DFT results

[DFT (LDA)] Ta4FeRh, (101)-oriented film, about 8 Å thick: density of states within about 0.2 eV of the Fermi energy = 1.151 states/eV per atom
[rVV10] SnZnSe2 [P6_3mc, #186], 2D form, 3 layers (remark: doubtful): electron affinity (EA) = 5.90 eV
[DFT-r2SCAN] RuIrCo [I4mm], neutral Co vacancy, 27-atom cell (remark: doubtful): total spin moment per cell = 16.67 μ_B
[DFT-PBEsol] Fe6CoPd3Ni2 [P4mm], Li substituting for Pd (site 2 of 3), 8.33% Li (remark: doubtful: the k-mesh, or the interpolation on it, may be too coarse): total spin moment per cell = 81.02 μ_B
[AM05] Au6Ag5In (001) surface [Immm, #71], 6.1 Å film: density of states within about 0.2 eV of the Fermi energy = 0.336 states/eV per atom
[DFT-PBEsol] MnAl2 [Fddd, #70]: density of states within about 0.4 eV of the Fermi energy = 0.596 states/eV per atom, spin polarisation near the Fermi level = -58.38 %, largest local spin magnetic moment μ_spin = 1.161 μ_B
[DFT-PBEsol] SrTeO4 [Pbcn, #60]: ΔEf = -1.87 eV per atom
[PET-OMat-S (machine-learned potential)] La5Ag4 [C2/m, #12]: softest optical mode frequency at q = 0 (negative if unstable) = 34.15 cm^-1
[DFT-HSE06] Ga6P3As2Sb [Pmm2]: calculated max. energy gap near EF = 1.407 eV, calculated energy gap between occupied and unoccupied states = 1.407 eV
[DFT-PBEsol] Al2PAs [P-6m2, #187] (remark: without LO-TO splitting): highest phonon wavenumber at q = 0 (without LO–TO splitting) = 386 cm^-1
[PBEsol+DMFT] CrTaC2 [P4/mmm], (110) surface, 10.8 Å film: maximum dynamically screened moment of a d shell in the paramagnetic state = 1.520 μ_B, max. instantaneous d moment = 2.360 μ_B
[BEEF-vdW] Zr2PdNiCu2Ga2 [P-4m2]: density of states within about 0.4 eV of the Fermi energy = 0.420 states/eV per atom